Calculations on Au2SnBi (P-6m2, No. 187) with PET-OMat-S (machine-learned potential) yield a heat of formation of -0.10 eV/atom. With RPA@PBEsol, we obtain for SrPdCuZn (R3m, No. 160) (remark: doubtful: it includes the strain energy of another functional's geometry) a heat of formation of -0.39 eV/atom. Calculations on Ca8Bi3SbO2 (Amm2, No. 38) with PBEsol yield a heat of formation of -1.61 eV/atom. Calculations on BaPd2S4 (P21/m) with r2SCAN yield a heat of formation of -1.02 eV/atom. With vdW-DF2, we obtain for CdHg4S5 (I-4, No. 82) a heat of formation of -0.18 eV/atom. With MACE-MPA-0 (machine-learned potential), we obtain for PdAuAg2Bi6 (P2, No. 3) a heat of formation of -0.01 eV/atom. With HSE06, we obtain for PbHg4S3Te2 (I4/mmm) (remark: doubtful: it includes the strain energy of another functional's geometry) a heat of formation of -0.10 eV/atom. With BLYP, we obtain for MgGeIn2Sb2O8 (Cm, No. 8) (remark: doubtful: it includes the strain energy of another functional's geometry) a heat of formation of -1.37 eV/atom. With r2SCAN, we obtain for GdNiIn2 (Cmcm, No. 63) (remark: doubtful: it includes the strain energy of another functional's geometry) a heat of formation of -0.50 eV/atom. Calculations on Hf4SiC3 (P63/mmc) with PBEsol yield a heat of formation of -0.95 eV/atom. Calculations on Y2Ga2Sn2N (I4/mmm, No. 139) with r2SCAN yield a heat of formation of -0.54 eV/atom. With HSE06, we obtain for La3GeN2 (I4/mmm, No. 139) (remark: doubtful: it includes the strain energy of another functional's geometry) a heat of formation of -1.10 eV/atom. With r2SCAN+rVV10, we obtain for W2B3 (Cmcm, No. 63) a heat of formation of -0.20 eV/atom. With SevenNet-l3i5 (machine-learned potential), we obtain for NaBe4Bi3 (R-3m, No. 166) (remark: doubtful: it relaxed to a cell whose proportions differ from the given one's by over 8%) a heat of formation of 0.41 eV/atom. Calculations on Ta4IrZn3 (Pmmm, No. 47) with HSE06 yield a heat of formation of -0.18 eV/atom. With PET-OMat-S (machine-learned potential), we obtain for Ti2Ru7 (Fmmm, No. 69) a heat of formation of -0.02 eV/atom. With PET-OMAD-S+D3(BJ) (machine-learned potential), we obtain for Bi4SeSTe4 (Pm) a heat of formation of -0.27 eV/atom. Calculations on BaLaAlO4 (Imma, No. 74) with r2SCAN yield a heat of formation of -3.10 eV/atom. With HSE06, we obtain for Mg2HgZnS4 (Cm, No. 8) a heat of formation of -1.06 eV/atom. Calculations on Sb2S3 (R-3c, No. 167) with r2SCAN yield a heat of formation of -0.22 eV/atom. In experiments on Sb2S3 (Pnma), the formation enthalpy is -35.7 kcal/mol (291 K). With PBEsol, we obtain for HfWO4 (P4/nmm, No. 129) a heat of formation of -2.54 eV/atom. Calculations on Zr2CoIn8 (P4/mmm, No. 123) with PET-OMat-S (machine-learned potential) yield a heat of formation of -0.17 eV/atom. Calculations on Mo3Ag4Cu (P2/m, No. 10) with rSCAN (remark: doubtful: it includes the strain energy of another functional's geometry) yield a heat of formation of 0.52 eV/atom. With r2SCAN+rVV10, we obtain for C6H12N2S4Sn (C2/c, No. 15) a heat of formation of -0.16 eV/atom.